Calculated properties

At the ωB97M-V//ωB97X-D3(BJ) level, the reactant complex of the gas-phase insertion SiH(N(CH3)2)3 + GeH2 → CH3N(CH3)Si(GeH3)(N(CH3)2)N(CH3)CH3 (spin singlet) (remark: not checked against measurements) shows a H − H(separated reactants) at 298 K of -95.9 kJ mol⁻¹.
According to PBE0-D3(BJ)//ωB97X-D3(BJ), the product adduct in the gas-phase ligand-exchange reaction of TaI<sub>5</sub> with GeH<sub>4</sub> to give TaHI<sub>4</sub> and GeH<sub>3</sub>I (spin singlet) (remark: not checked against measurements) has a H − H(separated reactants) at 298 K of -2.3 kJ mol⁻¹.
According to ωB97M-V//ωB97X-D3(BJ), the reactant complex of the gas-phase ligand exchange MoHCp(CO)3 + Al(CH3)3 → MoH(CH3)(CO)3 + Al(CH3)2Cp (spin singlet) (remark: not checked against measurements) has a H − H(separated reactants) at 298 K of -38.9 kJ mol⁻¹.
According to PW6B95-D3(BJ)//ωB97X-D3(BJ), an intermediate in the oxidative addition reaction Ru(CH<sub>2</sub>CHCHCH<sub>2</sub>)(CO)<sub>2</sub> + CH<sub>4</sub> → RuH(CH<sub>2</sub>CHCHCH<sub>2</sub>)(CH<sub>3</sub>)(CO)<sub>2</sub> in the gas phase (on the singlet surface, new bonds made with the old ones still present) (remark: not checked against measurements) has a H − H(separated reactants) at 298 K of -18.8 kJ mol⁻¹.
At the PW6B95-D3(BJ)//ωB97X-D3(BJ) level, an intermediate of the gas-phase ligand exchange Co(Me-amd)2 + Al(CH3)3 → Co(Me-amd)(CH3) + Al(Me-amd)(CH3)2 (quartet, with both the old and the new bonds; Me-amd: N,N'-dimethylacetamidinate) (remark: not checked against measurements) shows a H − H(separated reactants) at 298 K of -145.0 kJ mol⁻¹.
According to r2SCAN-D4//ωB97X-D3(BJ), an intermediate of the gas-phase ligand exchange BBr3 + Al(N(CH3)2)3 → BBr2N(CH3)2 + Al(N(CH3)2)2Br (on the singlet surface, new bonds made with the old ones still present) (remark: not checked against measurements) has a H − H(separated reactants) at 298 K of -168.2 kJ mol⁻¹.
At the ωB97M-V//ωB97X-D3(BJ) level, the product complex of the gas-phase protolysis ScCp2Cl + HCl → ScCpCl2 + CpH (spin singlet) (remark: not checked against measurements) shows a H − H(separated reactants) at 298 K of -69.3 kJ mol⁻¹.
According to PBE0-D3(BJ)//ωB97X-D3(BJ), an intermediate of the gas-phase ligand exchange MgCp2 + AlH3 → MgHCp + AlH2Cp (on the singlet surface, new bonds made with the old ones still present) (remark: not checked against measurements) has a H − H(separated reactants) at 298 K of -94.5 kJ mol⁻¹.
According to PW6B95-D3(BJ)//ωB97X-D3(BJ), the reactant complex of the gas-phase abstraction Pt(acac)2 + NH2 → Pt(CH3C(O)CHC(CH2)O)(acac) + NH3 (doublet; acac: acetylacetonate) (remark: not checked against measurements) has a H − H(separated reactants) at 298 K of -14.4 kJ mol⁻¹.
According to PBE0-D3(BJ)//ωB97X-D3(BJ), an intermediate of the gas-phase ligand exchange MgCp2 + AlCl3 → MgCpCl + AlCpCl2 (on the singlet surface, new bonds made with the old ones still present) (remark: not checked against measurements) has a H − H(separated reactants) at 298 K of -125.2 kJ mol⁻¹.
At the PW6B95-D3(BJ)//ωB97X-D3(BJ) level, the pre-reaction complex of the gas-phase ligand exchange Ta(CH<sub>3</sub>)<sub>3</sub>Cl<sub>2</sub> + SiH<sub>3</sub>N(CH<sub>3</sub>)<sub>2</sub> → Ta(N(CH<sub>3</sub>)<sub>2</sub>)(CH<sub>3</sub>)<sub>3</sub>Cl + SiH<sub>3</sub>Cl (spin singlet) (remark: not checked against measurements) shows a H − H(separated reactants) at 298 K of -21.5 kJ mol⁻¹.
According to ωB97M-V//ωB97X-D3(BJ), a ligand-exchange intermediate for RhCl(CO)<sub>2</sub>(g) + SiF<sub>4</sub>(g) → RhF(CO)<sub>2</sub>(g) + SiClF<sub>3</sub>(g) (on the singlet surface, new bonds made with the old ones still present) (remark: not checked against measurements) has a H − H(separated reactants) at 298 K of -11.6 kJ mol⁻¹.